rev-vdW-DF2 on r²SCAN+rVV10 geometries predicts that one Ga atom on free-standing monolayer 1T-HfSe2 with one Se vacancy in the upper face (remark: not checked against measurements; assumes that the spin changes freely) has a barrier to pass through the sheet from where it lands (from above) of 2.14 eV and a barrier to pass through the sheet from where it lands (from below) of 2.04 eV.
r²SCAN+rVV10 gives single V adatom on a free-standing pristine 1H-MoS2 monolayer (remark: not checked against measurements; assumes that the spin changes freely) a barrier to pass through the sheet from where it lands of 2.54 eV.
rev-vdW-DF2 on r²SCAN+rVV10 geometries gives a single Pd adatom on free-standing pristine graphene under 4% biaxial tensile strain (remark: not checked against measurements) a barrier to pass through the sheet from where it lands of 9.14 eV.
r²SCAN+rVV10 gives single-atom Li on a suspended graphene monolayer with a 21.8° misorientation tilt grain boundary built from pentagons and heptagons (remark: not checked against measurements) a barrier to pass through the sheet from where it lands of 3.41 eV.
rev-vdW-DF2 on r²SCAN+rVV10 geometries gives one Ir atom on free-standing graphene with a divacancy (remark: not checked against measurements; leaving the opening costs more) a barrier to pass through the sheet from where it lands of 0.77 eV.
rev-vdW-DF2 gives one Pd atom on free-standing monolayer 1H-TaS2 with one Ta vacancy (remark: not checked against measurements; a trap on the path costs more to leave; leaving the opening costs more) a barrier to pass through the sheet from where it lands of 0.14 eV.
RPBE on r²SCAN+rVV10 geometries gives one Mo atom on a free-standing 1H-MoS2 sheet with an O impurity on one S site of the upper surface (remark: not checked against measurements; a trap on the path costs more to leave; from below, a trap on the path costs more to leave; assumes that the spin changes freely) a barrier to pass through the sheet from where it lands (from above) of 2.34 eV and a barrier to pass through the sheet from where it lands (from below) of 2.43 eV.
HSE06+rVV10 on r²SCAN+rVV10 geometries gives one rhenium atom on an unsupported 1H-MoS2 monolayer with two neighbouring columns of sulfur removed (remark: not checked against measurements; a trap on the path costs more to leave; leaving the opening costs more) a barrier to pass through the sheet from where it lands of 1.51 eV.
r²SCAN+rVV10 predicts that isolated Ta atom on a suspended pristine InSe monolayer (remark: not checked against measurements; the atom pulls one of the sheet's from its place) has a barrier to pass through the sheet from where it lands of 1.10 eV.
HSE06+rVV10 on r²SCAN+rVV10 geometries predicts that a single Pt atom on free-standing graphene with a single C vacancy (biaxial tension, 6%) (remark: not checked against measurements; leaving the opening costs more) has a barrier to pass through the sheet from where it lands of 1.02 eV.
r²SCAN+rVV10 gives one Ni atom on substrate-free monolayer 1H-MoSe2 with one vacant Mo site (remark: not checked against measurements; leaving the opening costs more) a barrier to pass through the sheet from where it lands of 0.18 eV.
r²SCAN+rVV10 predicts that Zr adatom on freestanding O-doped divacancy graphene with 4 O atoms substituted at the vacancy edge (remark: not checked against measurements; leaving the opening costs more) has a barrier to pass through the sheet from where it lands of 1.56 eV.
RPBE on r²SCAN+rVV10 geometries predicts that single Ni adatom on a free-standing pristine 1T-ZrS2 monolayer (remark: not checked against measurements) has a barrier to pass through the sheet from where it lands of 2.35 eV.
RPBE on r²SCAN+rVV10 geometries gives single Cs adatom on a free-standing pristine 1H-MoS2 monolayer (remark: not checked against measurements) a barrier to pass through the sheet from where it lands of 14.12 eV.
HSE06+rVV10 on r²SCAN+rVV10 geometries gives isolated Co atom on a suspended pristine InSe monolayer (remark: not checked against measurements; a trap on the path costs more to leave) a barrier to pass through the sheet from where it lands of 0.54 eV.
r²SCAN+rVV10 predicts that single Zn adatom on suspended monolayer 1H (trigonal prismatic) MoS2 with one Mo site occupied by Re (remark: not checked against measurements) has a barrier to pass through the sheet from where it lands of 4.06 eV.